Simulation summary

## thorium iron antimonide (Th₃FeSb₅) (P6₃/mcm)
r2SCAN results
largest atomic magnetic moment: 3.09 μB
saturation magnetisation μ_0M_s: 0.00 T
unsigned degree of spin polarisation at E_F: 0.0 %
ferromagnetic stabilization energy relative to the lowest competing magnetic order: -84.7 meV per magnetic atom

## CaB2O4 (Ama2), no spin
PBE results
enthalpy of formation: -2.67 eV per atom
experiment: CaB2O4 (orthorhombic): formation enthalpy = -2077 kJ/mol (298 K)

## Ba-Ag-In compound BaAgIn (P-6m2)
r2SCAN results
total magnetic moment per atom: 0.00 Bohr magnetons per atom

## lutetium iron boride (LuFe₃B₂) (P6/mmm), without spin polarization
r2SCAN results
enthalpy of formation: -0.12 eV per atom

## lithium iridium boride (LiIr₂B₂) (I4/mmm)
r2SCAN results
theoretical density: 11.98 g/cm^3
decomposition energy ΔE_d (compound minus competing phases): 94 meV per atom
atomization energy per atom: 6.00 eV per atom
total density of states (TDOS) at E_F: 0.42 per eV per atom

## AsP₂SbSe₆ (P1)
vdW-DF-cx results
enthalpy of formation: -0.08 eV per atom

## BeSO4·4H2O (P-4m2)
r2SCAN+rVV10 results
total magnetic moment per atom: 0.00 Bohr magnetons per atom

## rubidium lanthanum sulfide (RbLaS₂) (R-3m)
HSE06 results
theoretical smallest direct gap: 3.78 eV